Computed values

Formula  Space group  System  Functional  Remark  LDA max. site moment [Bohr magnetons]
DyFeSi  P4/nmm  compare: mixture  DFT (LDA)  4f moments left out  0.00
Tb2FeSi2  C2/m  compare: elements  DFT (LDA)  4f moments left out  0.00